DFT results

Task: estimate the r²SCAN result for Ca<sub>12</sub>MgPd<sub>5</sub> (Immm).
Answer: Pd–Pd nearest-neighbor distance 2.79 Å, minimum Ca–Pd interatomic distance 2.85 Å and minimum Ca–Mg interatomic distance 3.52 Å

Q: What does r²SCAN give for ZrTaOs (Imma)?
A: The Zr 4d partial density of states at the Fermi level per eV per Zr atom is 0.55, the Ta 5d partial density of states at the Fermi level per eV per Ta atom is 0.50 and the Os 5d partial density of states at the Fermi level per eV per Os atom is 0.94.